ordered Ta0.75Nb0.25S2 (Cm), neutral vacancy on the tantalum sublattice (V_{Ta}) (site 1 of 2), 24-atom cell, from the pure elements; PET-OMAD-S (machine-learned potential) (remark: doubtful: it includes the strain energy of another functional's geometry); E_form: 5.88 eV
ordered Ge0.5Si2.5N4 (R-3m), neutral antisite germanium on the silicon sublattice (Ge_{Si}) (6-fold site), 28-atom cell, from the pure elements; MACE-MPA-0+D3(BJ) (machine-learned potential); E_form: 2.85 eV
ordered InGa0.5Al0.5O3 (P-6m2), neutral vacancy on the oxygen sublattice (V_{O}) (next to 3 Ga), 30-atom cell, from the pure elements; GGA-PBE (remark: doubtful: it includes the strain energy of another functional's geometry); E_form: 3.89 eV
GeSi11 (Cm), neutral vacancy on the silicon sublattice (V_{Si}) (site 11 of 11), 36-atom cell, Ge-rich; LDA (remark: doubtful: it includes the strain energy of another functional's geometry); E_form: 3.52 eV
Hf4N3 (I4/mmm), neutral vacancy on the nitrogen sublattice (V_{N}) (site 2 of 2), 35-atom cell, Hf-rich; AM05 (remark: doubtful: it includes the strain energy of another functional's geometry); E_form: 0.25 eV
Y2TaNbO8 (C2), neutral Nb interstitial, 24-atom cell, from the pure elements; SevenNet-0 (machine-learned potential); E_form: 3.84 eV
Cd2ZnTe3 (I-4m2), neutral antisite tellurium on the zinc sublattice (Te_{Zn}), 30-atom cell, from the pure elements; PET-OMAD-S (machine-learned potential); E_form: 2.24 eV
HfZr2N3 (I4/mmm), neutral vacancy on the zirconium sublattice (V_{Zr}), 30-atom cell, from the pure elements; MACE-MPA-0 (machine-learned potential); E_form: 2.49 eV
Ge3STe2 (Cm), neutral S-on-Ge antisite (site 3 of 3), 24-atom cell, from the pure elements; GGA-PBE (remark: doubtful: it includes the strain energy of another functional's geometry); E_form: 1.42 eV
α-PbO2-type germania, neutral vacancy on the oxygen sublattice (V_{O}), 24-atom cell, Ge-rich; GGA-PBEsol; E_form: 1.83 eV
Sb4Te5Se (P1), neutral Te interstitial, 30-atom cell, from the pure elements; GGA-PBE (remark: doubtful: it includes the strain energy of another functional's geometry); E_form: 2.65 eV
Al6PAs5 (P3m1), neutral vacancy on the arsenic sublattice (V_{As}) (site 1 of 5), 36-atom cell, from the pure elements; MACE-MPA-0 (machine-learned potential); E_form: 3.38 eV
Ag3Li3Ga2 (P-6m2), neutral vacancy on the gallium sublattice (V_{Ga}) (site 2 of 2), 24-atom cell, from the pure elements; PBE+D3(BJ) (remark: doubtful: it includes the strain energy of another functional's geometry); E_form: 1.22 eV
Ge3Si3N8 (C2), neutral Ge vacancy (site 2 of 2), 28-atom cell, from the pure elements; GGA-PBEsol; E_form: 8.44 eV
face-centered cubic copper, neutral copper self-interstitial (Cu_{i}), 27-atom cell, from the pure elements; GGA-PBE; E_form: 4.54 eV
ordered Si0.125Ge0.875 (Cmm2), neutral antisite silicon on the germanium sublattice (Si_{Ge}) (site 2 of 4), under -1% of biaxial strain in the (110) plane, 32-atom cell, Si-rich; GGA-PBE (remark: doubtful: it includes the strain energy of another functional's geometry); E_form: 0.00 eV